DFT results

CaZrRh₂In₁₀ in Pmmm, ε_[001] = -3.6%, uniaxial by GGA-PBE → longest distance from Rh to its first shell of neighbours 2.794 Å, mean transverse strain 1.095 %
Ta₃Ru₂Rh₂Co₅ in Pmm2 by GGA-PBE → longest distance from Rh to its first shell of neighbours 2.701 Å
RuRhCo2 in C2/m, -1% biaxial strain in the (100) plane by GGA-PBE → longest distance from Rh to its first shell of neighbours 2.604 Å, strain normal to the (100) plane 0.485 %
RhPtO₄ in Cmmm, ε_[010] = -0.75%, uniaxial by GGA-PBEsol → longest distance from Rh to its first shell of neighbours 1.977 Å, mean transverse strain 0.139 %
IrRh in Pmmm, ε_[001] = -0.5%, uniaxial by r²SCAN → longest distance from Rh to its first shell of neighbours 2.709 Å, mean transverse strain 0.117 %
Ru3Rh2NiAl6 in Immm by GGA-PBE → longest distance from Rh to its first shell of neighbours 2.587 Å